PdPtSi2 (space group Pmn2_1, orthorhombic); PET-OMat-S (machine-learned potential); E_f -0.61 eV/atom
YSc3Si6N8O6 (space group Cm); DFT (r2SCAN) (remark: doubtful: it includes the strain energy of another functional's geometry); E_f -2.25 eV/atom
GeS2Se2Sn (space group P2/m, monoclinic); PET-OMat-S (machine-learned potential) (remark: doubtful: it includes the strain energy of another functional's geometry); E_f -0.21 eV/atom
C3Hf2Nb (space group Immm, orthorhombic); PET-OMat-S (machine-learned potential); E_f -0.87 eV/atom
Ta2W3Mo2 (space group Fmm2); PET-OMat-S (machine-learned potential); E_f -0.05 eV/atom
MoP (space group P6_3/mmc, hexagonal); SevenNet-0 (machine-learned potential); E_f -0.67 eV/atom
LaY3Al8 (space group P-4m2); DFT (LDA) (remark: doubtful: it includes the strain energy of another functional's geometry); E_f -0.54 eV/atom
NaNbSeS (space group P-6m2); PET-MAD-S 1.6 (machine-learned potential); E_f -1.32 eV/atom